CHOH* → COH* + H* on the Al-terminated Al3Ti(110) surface
functional: harmonic transition-state theory on optB88-vdW//rev-vdW-DF2
remark: the same calculation in rev-vdW-DF2 missed its lab check on barriers
log₁₀ of the forward rate constant kf (s⁻¹) at 200 °C: 8.5
log₁₀ of the forward rate constant kf (s⁻¹) at 300 °C: 9.3
log₁₀ of the forward rate constant kf (s⁻¹) at 400 °C: 9.9
log10 of the site-normalized backward rate constant in s⁻¹ at unit coverages, 300 °C: 9.9

V_O + N near the interface of a-Al2O3 on a-InGaZn4O7, within non-crystalline InGaZn4O7, 0.2 Å from interface no. 2
functional: HSE
remark: one site in one model; this method missed its lab check
isotropic 14N hyperfine parameter at the most spin-polarized atom in charge state +2: 39.7 MHz

Hf0.5Zr0.5O2 (monoclinic, P21/c), lattice-matched to the polar phase's (011) plane under +3% biaxial strain, own minimum-energy orientation, cation disorder from a single Hf16Zr16O64 SQS
functional: r²SCAN
remark: not checked against measurements
shortest cell edge in the pseudocubic setting: 4.923 Å
intermediate edge length of the pseudocubic cell: 5.076 Å
longest pseudocubic lattice constant: 5.425 Å

Cu2O(100) with 5.6 bridging OH/nm² (model of native copper oxide), reaction C6H6N* + H* → aniline at a full inhibitor layer of aniline (bound by aniline + OH* → C6H6N* + H2O; 4.2 per nm²), 1.43 nm² surface unit cell
functional: transition-state theory on r2SCAN+rVV10
remark: this method missed its lab check on layers' densities and losses; a higher saddle may lie on the way
Arrhenius activation energy of the forward reaction at 250 °C: 1.34 eV
log10(A/s⁻¹) for the forward reaction at 250 °C: 13.0
log10 of the forward reaction rate constant in s⁻¹, T = 250 °C: 0.1

kingstonite (Rh3S4) (space group C2/m), r²SCAN geometry, c < a < b setting
functional: r2SCAN + Boltzmann transport with a constant mean free path
remark: this method missed its lab check; the mean Hall coefficient's sign depends on the scattering that is assumed
direction-averaged ordinary low-field Hall coefficient RH at 295 K (negative for electrons): 11.8 ×10⁻¹⁰ m³/C

clean Ru(0001) surface, reaction Ru(dmbd)(CO)3 → Ru(dmbd)(CO)3* (between the inhibitors; Ru(dmbd)(CO)3 = tricarbonyl(2,3-dimethylbutadiene)ruthenium) at a full inhibitor layer of acetylacetone (enol) (bound by Hacac → C5H7O2* + ½ H2; 2.5 per nm²), less one molecule per cell,, supercell area 1.57 nm², p_gas = 10 Pa
functional: transition-state theory on optB88-vdW//r2SCAN+rVV10
remark: not checked against measurements; from a constrained structure, not a true saddle; other bonds change too; the top may be a constrained point on the way into the layer; with estimated vibrations
log10 of net reaction events per site per second at 150 °C, disregarding competing reactions: 1.6
log10 of net reaction events per site per second at 250 °C, disregarding competing reactions: 0.8
log10 of net reaction events per site per second at 350 °C, disregarding competing reactions: 0.3

pyridine adsorbed on diamond(100)-(2×1), with one H on each dimer atom, coverage 0.99 per nm², intact
functional: rev-vdW-DF2//r2SCAN+rVV10
remark: not checked against measurements
binding energy to the surface (negative if bound): -0.35 eV

fragmentation of surface-bound Al(N(CH3)2)Br2 into AlBr2 and N(CH3)2 adsorbates on the aluminum-terminated (110) facet of Al3Ta
functional: rev-vdW-DF2
remark: this method missed its lab check
activation barrier relative to the adsorbed reactant: 1.08 eV
transition-state energy referenced to the vapour-phase reactant: -1.74 eV

germanium (space group Fd-3m), (111)[11-2] shear with a fixed superimposed hydrostatic pressure of 4 GPa, other stresses relaxed to their hydrostatic values, stress and strain in excess of the hydrostatic preload
functional: r²SCAN
remark: on a coarse k-mesh that may miss the band edges
Eg at the highest stress reached with r2SCAN: 0.00 eV

H2S adsorbate on a clean IrO2(110) substrate, adsorbed as the whole molecule, 0.83 per square nanometre
functional: r2SCAN+rVV10
remark: the thin slab distorts; at best metastable, as a reacted form is lower in r2SCAN+rVV10
total Bader charge summed over the adsorbate atoms, net of nuclear charge: 0.30 e
change in work function on adsorption (ΔΦ): -0.63 eV

indium gallium zinc oxide (space group R3m), aluminum at the gallium position (AlGa)
functional: DD-RSH-CAM
remark: not converged with the cell's size; a charge may not be stable; the carriers may be the host's own; the host's gap may be too wide
(2+/1+) thermodynamic transition level above the valence band edge: 1.04 eV
(2+/1+) thermodynamic transition level below the conduction band edge: 3.42 eV
(1+/0) thermodynamic transition level above the valence band edge: 1.21 eV
(1+/0) thermodynamic transition level below the conduction band edge: 3.26 eV

α-Al2O3 (space group R-3c), C on Al's site next to a vacancy of Al, charge +3, spin 5/2, about C1 symmetry
functional: DD-PBE0 on HSE06 geometries
total spin population on the Al atoms: -0.10 electrons
total spin population on the C atoms: 0.00 electrons
total spin population on the O atoms: 5.09 electrons

gaseous HiPr-fmd, name: N,N'-diisopropylformamidine
functional: binary-encounter-Bethe (BEB) theory on Hartree-Fock orbitals with an ωB97M-V threshold
remark: not checked against measurements
total electron impact ionisation cross-section at 70 eV: 22.0 Å²
total electron impact ionisation cross-section at 100 eV: 21.6 Å²
total electron impact ionisation cross-section at 200 eV: 17.3 Å²
total electron impact ionisation cross-section at 500 eV: 10.2 Å²
total electron impact ionisation cross-section at 1000 eV: 6.19 Å²

the gas-phase dissociative ionization e⁻ + nPrSH → C2H5 + CH2SH⁺ + 2 e⁻, parent molecule: 1-propanethiol
functional: PBE0-D3(BJ)//ωB97X-D3(BJ)
remark: not checked against measurements
thermochemical onset at 0 K: 11.03 eV

reaction of H3O⁺(aq) with the Y2O3 model cluster Y(OH)F(H2O)-OY(OH)2(H2O) that hydrolyzes the Y–O bond, microsolvated by 3 additional H2O, c(etchant) = 1 mol/L, bond hydrolysis
functional: r2SCAN-D4/SMD//B3LYP-D4
remark: this method missed its lab check; includes the metal's uptake of water; the metal may hold too few waters; forms with a further bridge, which can be much lower, were left out
free energy of the pre-reaction complex with respect to the isolated reactants at 25 °C: -112.3 kJ/mol
ΔGTS relative to the free reactants for Y–O bond scission at 25 °C: -73.6 kJ/mol
Gibbs free energy of the product complex relative to the separated reactants at 25 °C: -85.7 kJ/mol

reaction Ir(EtCp)(cod)* → Ir(cod)* + (EtCp)* on Ir(111) precovered with 3.7 NH per nm², 1.61 nm² cell, cod: 1,5-cyclooctadiene
functional: harmonic transition-state theory on r2SCAN+rVV10//rev-vdW-DF2
remark: the same calculation in rev-vdW-DF2 missed its lab check on clean surfaces' barriers; the search may have missed a lower arrangement of the layer; the saddle is mainly another motion than the bond's breaking; may be too fast, as any rise to the separated fragments isn't counted
log₁₀ of the forward rate constant kf (s⁻¹) at 200 °C: -0.2
log₁₀ of the forward rate constant kf (s⁻¹) at 300 °C: 2.1
log₁₀ of the forward rate constant kf (s⁻¹) at 400 °C: 3.8

MgCu4In (space group F-43m)
functional: r2SCAN + spin-orbit coupling
remark: not checked against measurements
ρ₀ × λ, isotropic constant electron mean free path: 8.66 ×10⁻¹⁶ Ω m²

Mg-doped polar orthorhombic ZrO2 (Pca2₁) with Mg on 3.12% of cation sites and charge-compensating vacancies on 1.56% of O sites, (001)-oriented film, ε = +2% (biaxial), one Zr31MgO63 special quasirandom structure, monodomain, x1 along the long cell axis, x3 along P referenced to fluorite
functional: GGA-PBEsol
remark: not checked against measurements
d33,eff of a clamped film along the film normal: -6.15 pm/V

SrIn3 (space group P6_3/mmc), at the r2SCAN equilibrium geometry
functional: PBEsol + Boltzmann transport with a constant mean free path
remark: the same calculation in r2SCAN missed its lab check
295 K Hall concentration (unsigned, from the mean Hall coefficient): 1.74 ×10²² cm⁻³
μ_Hall/ℓ (T = 295 K, MFP ℓ in nm): 2.60 cm2/V·s

amorphous In-Ga-Zn oxide (In:Ga:Zn = 1:1:2), O atom (bonded to 3 In and 1 Zn; 3.81 Å from the defect) at an O vacancy holding one H (charge +1; as H on metal; the missing O was bonded to 1 In, 1 Ga and 1 Zn; nearest metals Ga at 1.6 Å, In at 2.1 Å, Zn at 2.4 Å, Zn at 3.2 Å and Zn at 3.3 Å)
functional: LAK on r2SCAN geometries
remark: such values missed their lab check; a learned potential made the glass
¹⁷O C_Q: 2.81 MHz

cyclo[CCCH2CHCHCHCH2CH] adsorbed on Rh(211)
functional: rev-vdW-DF2
remark: this method missed its lab check
formation energy referenced to gas-phase CH4 and H2: 6.75 eV

SnO2:Si (P42/mnm, 6.25% of the Sn sublattice, [Si] = 1.7×10²¹ cm⁻³), non-SOC calculation, ordered array of neutral impurities, host at its undoped r2SCAN lattice constants
functional: HSE06 on r2SCAN geometries
remark: not checked against measurements
host-band free-carrier count per dopant: 0.00
theoretical Eg (undoped host): 2.827 eV
theoretical eigenvalue gap between occupied and empty bands of the doped system on the k-mesh used: 2.563 eV

phosphorus replacing one silicon atom in the outermost layer of the (0001) surface of Ti5Si3 terminated by silicon and titanium
functional: rev-vdW-DF2
remark: this method missed its lab check on pure metals
formation energy of substitutional P at the Si site relative to PH3(g) − 3/2 H2(g) and Si(s): -1.83 eV
segregation energy relative to the equivalent site 5.1 Å below the surface (negative if this site is favored): -0.47 eV

SiMe2(NMe2)2 adsorbed on Mo(110), with half a layer of O in threefold hollows (2×1), adsorbed as the whole molecule, 0.89 per square nanometre
functional: rev-vdW-DF2
remark: not checked against measurements
binding energy to the surface (negative if bound): -0.90 eV